Simulation summary

With r2SCAN+rVV10, we obtain for the reaction Zr-O + HCl → Zr-Cl + H-O of one molecule with one Zr-O bond in glassy Zr₂Al₂O₇ (at one 2.18 Å bond picked as typical, with the attacked Zr bonded to 7 O, and the leaving O to 1 Al and 3 Zr at angles of 99°, 99° and 131° to the bond, in the product) (remark: a learned potential made the glass; other bonds change too; the molecule falls apart with no barrier; the attacked bond doesn't fully break) an attacked-Zr Bader charge of 2.63 e, a q_Bader(leaving O) of -1.40 e, a partial charge (Bader) on the molecule's Cl of -0.70 e and a Bader charge on the transferred H atom of 0.62 e.